Computed values

1. Ru$_3$Al$_2$Ti (space group P4/mmm, No. 123): MACE-MPA-0 (machine-learned potential) shear modulus (Hill average) 117.6 GPa, Young's modulus (Hill average) 296.0 GPa, elastic constant C11 386.3 GPa, elastic constant C12 123.5 GPa, elastic constant C13 104.0 GPa, elastic constant C33 401.5 GPa
2. CuRu$_2$ (space group P$\bar{3}$m1, No. 164): PW91 volume 14 Å³/atom
3. cubic BAs (space group F-43m), at 2.5 GPa: DFT (PBEsol) mean lattice thermal conductivity at 300 K 1204 W/(m K), mean lattice thermal conductivity at 300 K with a single isotope of each element 1378 W/(m K) [lab value: BAs (F-43m) at ambient pressure: thermal conductivity = 1000 W/(m K)]
4. AlH3 (space group R-3c), at 20 GPa: LDA (VWN) hole mass (harmonic mean over directions) 0.584 m_e